[DFT-LDA] MnSe (manganese(II) selenide) [P63/mmc], (10-10) surface, 6.5 Å thick layer (remark: not the ground state; doubtful: it includes the strain energy of another functional's geometry): surface energy = 0.76 J/m²
[GGA-PBEsol] P1 Sn1 Sr1 [P4/nmm], (100) surface, 8.6 Å thick layer: surface energy = 0.77 J/m²
[DFT-LDA] pyrite palladium diselenide, (010) surface, 9.4 Å thick layer: surface energy = 0.46 J/m²
[DFT-LDA] Mo1 W1 [Cmmm], (100) surface, 4.7 Å thick layer (remark: doubtful: it includes the strain energy of another functional's geometry): surface energy = 4.42 J/m²
[PET-MAD-S 1.6 (machine-learned potential)] MnP-type cobalt arsenide, (010) surface, 3.4 Å thick layer: surface energy = 0.75 J/m²
[WC] NbP (niobium phosphide) [I41md], (110) surface, 5.9 Å thick layer (remark: doubtful: it includes the strain energy of another functional's geometry): surface energy = 2.44 J/m²
[optB88-vdW] chalcopyrite zinc tin antimonide, (110) surface, 6.7 Å thick layer (remark: doubtful: it includes the strain energy of another functional's geometry): surface energy = 0.60 J/m²
[SevenNet-l3i5 (machine-learned potential)] TiNbCu2 [P2/m], (100) surface, 14.4 Å film: surface energy = 1.90 J/m²